Simulation summary

DFT (r2SCAN) run on orthorhombic holmium manganite (remark: 4f moments left out) finished: largest atomic moment = 3.23 μB, magnetisation = 0.00 T, lead of parallel spins over the best other order = -6 meV per magnetic atom
r²SCAN+rVV10 run on hexagonal SrIrPH (P6̄m2) (remark: the magnetic order is undecided) finished: largest atomic moment = 0.21 μB, magnetisation = 0.00 T, size of the spin polarisation at Fermi level = 0.0 %, lead of parallel spins over the best other order = -3.7 meV per magnetic atom
DFT (r2SCAN) run on Ca2CoH6 (Fm-3m) finished: largest atomic moment = 0.50 μB, magnetisation = 0.00 T, size of the spin polarisation at Fermi level = 0.0 %, lead of parallel spins over the best other order = -28 meV per magnetic atom
DFT (r2SCAN) run on EuRu4P12 (Im-3) finished: largest atomic moment = 6.65 μB, magnetisation = 0.30 T, size of the spin polarisation at Fermi level = 50 %, lead of parallel spins over the best other order = 7 meV per magnetic atom; vs experiment: saturation moment per atom = 0.35 μB (filled skutterudite, single crystal, 2 K, near saturation at 0.3 T)